| crystal | symmetry | case | expt. | method | result |
|---|---|---|---|---|---|
| Zr6Al2GaC3 | C2/m | - | - | r2SCAN+SOC | mean atomic volume 17.2 Å³/atom |
| MgAg2SnSe4 | P-42m | uniaxial strain ε = -3% along [001] | - | PBEsol | mean atomic volume 26.6 Å³/atom |
| MgZnO2 | Pmn21 | +0.8% biaxial strain in the (001) plane | - | HSE06+BSE | refractive index at λ = 589 nm from the Bethe–Salpeter equation 1.927 |
| Al5N2P2As | R3m | - | - | PBEsol | mean atomic volume 16.5 Å³/atom |
| Sr3Ti2ZrO9 | P-3m1 | -2.4% biaxial strain parallel to (0001) | - | HSE03 | theoretical min. direct gap 3.694 eV |
| ZrCu2Ni2Ga | Imm2 | - | - | PBEsol | lowest optical-branch frequency at the BZ center (negative for an imaginary mode) 68.90 cm⁻¹ |
| HfO2 | Pca2_1 | uniaxial strain ε = +1% along [100] | unstrained HfO2 (phase not stated): smallest direct gap = 5.9 eV | CAM-B3LYP | theoretical min. direct gap 9.490 eV |
| TiN | Pm-3m | - | TiN (Fm-3m): plasma energy = 7 eV | r2SCAN | spin polarisation of the electronic states near the Fermi level -21.57 %; maximum spin magnetic moment on a single atom 0.370 Bohr magnetons; directionally averaged bare plasma frequency 3.244 eV; (ρλ)_avg over directions 16.13 10⁻¹⁶ Ω m² |